First-principles data

According to PBEsol+DMFT at 600 K with a fixed double counting, paramagnetic, Mn2ZnN (Cmcm) (double counting: fixed, bands: pbesol, kelvin: 600) has a paramagnet's gap by DMFT of 0.0 eV, a lasting local moment by DMFT of 2.94 μB and a largest instantaneous local moment along one axis by DMFT of 3.29 μB. At the PBEsol+DMFT at 600 K level, Sr2GdCu3O7 (Pmmm) shows a magnetic ions' share of the states at the poorer edge of the gap by DMFT, taken as 0 if there is no gap or a wide band sets it of 0.00 %. According to r²SCAN+U+rVV10, gillardite (Cu3Ni(OH)6Cl2) has a bulk modulus of 79 GPa. According to r2SCAN, Sc2FeRh5B2 (P4/mbm) has a density of 8.65 g/cm³, an energy above competing phases of -52 meV/atom, a cohesive energy of 6.02 eV/atom and a states at Fermi level of 0.27 per eV per atom. At the r2SCAN level, Mn3As (Cmcm) shows a largest atomic moment of 4.00 μB, a magnetisation of 0.00 T and a size of the spin polarisation at Fermi level of 0.00 %. According to PBEsol+DMFT at 600 K with a fixed double counting, Fe2CoGe (F-43m) (double counting: fixed, bands: pbesol, kelvin: 600) has a magnetic ions' share of the states at the poorer edge of the gap by DMFT, taken as 0 if there is no gap or a wide band sets it of 0.00 %. According to r2SCAN, Hf6RuGa2 (P-62m) has a density of 12.37 g/cm³, an energy above competing phases of 69 meV/atom, a cohesive energy of 6.01 eV/atom and a states at Fermi level of 0.92 per eV per atom. According to r²SCAN+rVV10, Sr3Al2As4 (C2/c) has a volume of 27 Å³/atom.